Calculated properties

r²SCAN gives Ni4LaSb3O12 (P1) a net magnetic moment of 0.00 μB/atom. GGA-PBEsol gives a Ru7B3(10-10) slab (P63mc) a surface energy of 2.88 J/m2. r²SCAN gives InPt40Fe15 (P1) a volume of 14.8 Å³/atom. r²SCAN gives wurtzite GaN (P63mc) a net magnetic moment of 0.00 μB/atom. r2SCAN+rVV10 gives GdYPt (Pnma) a net magnetic moment of 0.00 μB/atom. r2SCAN+rVV10 predicts that a SbXe8I7F56(112) slab (I4) has a surface energy of 0.17 J/m2. r²SCAN gives a SnAu6Pd12(32-51) slab (R-3) a work function of 5.18 eV. r2SCANh predicts that spinel Ni2GeO4 has a net magnetic moment of 0.00 μB/atom. the study of doping limits (r2SCAN, against HSE06's band edges) predicts that Sn3SiO5 (Cc) has a n-type doping limit below the conduction-band bottom of 0.71 eV and a p-type doping limit above the valence-band top of 0.42 eV. r2SCAN+rVV10 gives a Bi2GeO5(310) slab (Cmc21) a surface energy of 0.91 J/m2. r²SCAN gives Mo2Hf3Ge3 (P63/mcm) a volume of 17.3 Å³/atom. r²SCAN predicts that CdCu2SiSe2S2 (C2) (remark: no self-trapped carrier was found) has a hole self-trapping energy of 0.00 eV. r2SCAN+U predicts that V3TmO9 (C2/c) (remark: 4f moments left out) has a net magnetic moment of 0.00 μB/atom. r²SCAN gives RbNa2NbO4 (P21/m) a net magnetic moment of 0.00 μB/atom. r²SCAN gives a Zr3Ca2O8(100) slab (C2/m) a semilocal electron affinity of 0.31 eV and a semilocal ionisation energy of 4.64 eV. r²SCAN gives V2Cu2O7 (Fdd2) a net magnetic moment of 0.00 μB/atom. r²SCAN gives a Rh7InBa8F40(10-1) slab (P-1) (remark: perhaps lowered by a distortion) a surface energy of 0.85 J/m2. r²SCAN gives AuEu3 (Pnma) a shear modulus of 8 GPa and a Young's modulus of 21 GPa. r²SCAN predicts that Sc2Sb (P4/nmm) (remark: the magnetic order is undecided) has a largest atomic moment of 0.32 μB, a magnetisation of 0.07 T, a size of the spin polarisation at Fermi level of 11 % and a lead of parallel spins over the best other order of 2 meV per magnetic atom. r²SCAN predicts that weberite-type NbLa3O7 (Pnma) has a bulk modulus of 111 GPa. the study of doping limits (r2SCAN, against HSE06's band edges) gives NaInS2 (R-3m) a n-type doping limit below the conduction-band bottom of 0.18 eV, a p-type doping limit above the valence-band top of 0.55 eV and a higher doping limit of 0.55 eV. r²SCAN predicts that an ordered Cd0.25Zn0.75O(102) slab (I-42m) has a surface energy of 1.05 J/m2. HSE06 predicts that Ag2Ga2Te3S (C2) has a complexity factor of the holes in HSE06 of 0.9, a hole mass in HSE06, in the lightest direction of 0.27 mₑ, a hole mass in HSE06, in the heaviest direction of 0.66 mₑ, a least vertical distance from the holes' band to the next, near its edge, in HSE06 of 0.11 eV, an assured complexity factor of the holes in HSE06 of 0.9 and an assured density-of-states mass of the holes in HSE06 of 0.41 mₑ. HSE06 predicts that Pr2Mo3O12 (C2/c) (remark: 4f levels left out) has a calculated band gap of 5.17 eV.